We ran r²SCAN on a (110)-oriented surface of Cu$_{3}$TiSe$_{4}$ (#215) and found that its surface energy is 0.44 J/m2.
We ran r²SCAN on CrGe53 (F-43m) and found that its density is 5.24 g/cm³, its energy above competing phases is 34 meV/atom, its cohesive energy is 3.84 eV/atom and its states at Fermi level is 0.00 per eV per atom.
When HgCdO2 (C2/m) (carriers: both) is calculated with HSE06 with spin-orbit coupling where it matters, at 300 K, the density-of-states mass of the electrons in HSE06 is 0.39 mₑ and the density-of-states mass of the holes in HSE06 is 2.95 mₑ.
We ran HSE on Mg$_{2}$CdSeS$_{2}$ (#36) and found that its calculated least direct gap is 3.44 eV and its calculated band gap with spin-orbit coupling is 3.36 eV.
We ran the study of a defect in DD-RSH-CAM (in r2SCAN+rVV10's lattice) on an oxygen interstitial in Sr$_{2}$Bi$_{2}$Se$_{5}$ (#164) and found that its defect's acceptor level by DD-RSH-CAM, above the valence-band top is 0.91 eV and its defect's deepest level by DD-RSH-CAM, from the nearer band edge is 0.45 eV.
When BaCaPb (#62) is calculated with r2SCAN+rVV10, the volume is 38.2 Å³/atom.
When a (101)-oriented surface of Ag$_{7}$CdCr$_{8}$Hf$_{8}$S$_{32}$ (#42) is calculated with r²SCAN, the surface energy is 0.63 J/m2.
When Mg on Al's site in InAl3P4 (P-43m) is calculated with the study of a defect (r2SCAN, against HSE06's band edges, with one trapped carrier's self-interaction removed), the defect's formation energy in mid-gap, under the growth that favours it is 0.48 eV.
When a lithium interstitial in Ruddlesden-Popper Ba$_{2}$ZrO$_{4}$ is calculated with a hydrogen-like model (on r2SCAN's band mass) (remark: a hydrogen-like estimate), the defect's donor level, below the conduction-band bottom is 0.01 eV and the defect's deepest level, from the nearer band edge is 0.01 eV.
When the (10-10) surface of CaCu5-type YCu5 (P6/mmm) is calculated with RPBE, the adsorption energy of H by RPBE is -0.619 eV, the adsorption energy of CO by RPBE is -1.26 eV and the adsorption energy of H less that of CO by RPBE is 0.64 eV.
When Ca2Au6Sb (P-3m1) is calculated with r²SCAN, the formation energy is -0.56 eV/atom.
We ran HSEsol on In$_{2}$TiO$_{5}$ (indium titanate) (#62) and found that its formation energy is -2.30 eV/atom.
When LiMn3O6 (I41/amd) is calculated with r²SCAN, the shear modulus is 67 GPa and the Young's modulus is 170 GPa.
When TeS2 (R-3m) is calculated with evGW0, the calculated band gap is 0.71 eV.
We ran r²SCAN on Zr$_{3}$NiC (#63) and found that its volume is 16.8 Å³/atom.
We ran r²SCAN on a (26-1)-oriented surface of Ta$_{2}$Ni$_{7}$ (#12) (NM calculation) and found that its surface energy is 2.70 J/m2.
We ran G0W0 from r2SCAN (with r2SCAN's spin-orbit coupling added) on chalcopyrite magnesium silicon arsenide and found that its calculated least direct gap by G0W0 with spin-orbit coupling is 2.05 eV and its calculated excess of the least direct gap over the band gap by G0W0 with spin-orbit coupling is 0.00 eV.
We ran r²SCAN on a (210)-oriented surface of TiGe (#62) (remark: on (210), O next to Ti, H to Ge) and found that its energy of H2O's fragments side by side in r2SCAN is -0.42 eV.
When HfBi (P4/nmm) is calculated with r2SCAN+rVV10, the density is 12.33 g/cm³, the energy above competing phases is 34 meV/atom, the cohesive energy is 4.87 eV/atom and the states at Fermi level is 0.53 per eV per atom.
When Ba2Si3O8 (P21) is calculated with HSE, the calculated least direct gap is 6.28 eV and the calculated band gap with spin-orbit coupling is 6.28 eV.
We ran r²SCAN on Mg$_{3}$Au (#194) and found that its density is 5.60 g/cm³, its energy above competing phases is 19 meV/atom, its cohesive energy is 2.55 eV/atom and its states at Fermi level is 0.27 per eV per atom.
We ran HSE on monazite-type lanthanum orthoarsenate (#14) and found that its calculated band gap is 6.35 eV.
We ran r²SCAN on a (011)-oriented surface of Zr$_{2}$Ta$_{3}$Ge$_{4}$ (#62) and found that its surface energy is 1.92 J/m2.
We ran HSE on Cu2CdGeSeS3 (Cm) and found that its calculated least direct gap is 1.46 eV, its calculated band gap with spin-orbit coupling is 1.44 eV, its density is 4.84 g/cm³ and its energy above competing phases is 4 meV/atom.
When γ-Sr$_{2}$GeSe$_{4}$ is calculated with r²SCAN, the bulk modulus is 31 GPa.
Experiment gives TaB (Cmcm) a work function of 2.89 eV. We ran r2SCAN+rVV10 on a (001)-oriented surface of CrB-type tantalum monoboride and found that its work function is 3.71 eV.
When GdCuZn2 (Cmcm) is calculated with r²SCAN, the largest atomic moment is 7.13 μB, the magnetisation is 1.26 T, the size of the spin polarisation at Fermi level is 17 % and the lead of parallel spins over the best other order is 21 meV per magnetic atom.
We ran r2SCAN+rVV10 on CuGaTeS (#24) and found that its volume is 22.4 Å³/atom.
When FeTi$_{2}$O$_{5}$ (ferrous dititanate) (#63) is calculated with r²SCAN, the magnetic moment is 0.00 μB/atom.
We ran the study of adsorption in HSE06 (starting from r2SCAN+rVV10's structures) on a (001)-oriented surface of AgPbCuTe$_{3}$ (#11) (remark: at this coverage) and found that its adsorption energy of H by HSE06 is 0.311 eV and its adsorption energy of H less that of CO by HSE06 is 0.38 eV.
We ran r2SCAN with spin-orbit coupling on Mg$_{16}$TeSe$_{8}$S$_{7}$ (#121) and found that its share of Rashba's pattern in the conduction edge's spins in r2SCAN is 0.00 % and its valley splitting of the valence edge in r2SCAN is 0.000 meV.
When spinel CdSc$_{2}$Se$_{4}$ is calculated with r2SCAN+rVV10, the calculated band gap is 0.86 eV.